## AgZn2I5 (P1)
rev-vdW-DF2 results
E_form: -0.71 eV per atom

## tetragonal copper mercury indium selenide CuHg₂InSe₄ (#82), +1% biaxial strain in the (001) plane, other dimensions held
DFT-r2SCAN results
remark: without LO-TO splitting
highest optical phonon frequency at Γ: 202 cm^-1

## MgPbAsP (I212121)
r2SCAN+D3(BJ) results
directional harmonic mean hole mass ⟨1/m_h*⟩⁻¹: 0.141 m_0

## orthorhombic Ta-Co compound TaCo₃ (#59)
MACE-MPA-0 (machine-learned potential) results
remark: without LO-TO splitting
highest optical phonon frequency at Γ: 241 cm^-1

## tetragonal zirconium nickel phosphide ZrNi₂P₂ (#139)
HSE12s results
lowest optical phonon frequency at Γ (imaginary shown as negative): 152.6 cm^-1

## rhombohedral lead zinc tin telluride Pb₂ZnSnTe₄ (#166)
MACE-MPA-0 (machine-learned potential) results
lowest optical phonon frequency at Γ (imaginary shown as negative): -27.52 cm^-1

## tetragonal aluminum monoxycarbide (#115)
DFT-PBEsol results
V/N: 11.1 Å³ per atom

## HfZrSe2Te2 (P-3m1)
r2SCAN+D3(BJ) results
remark: without LO-TO splitting
highest optical phonon frequency at Γ: 233 cm^-1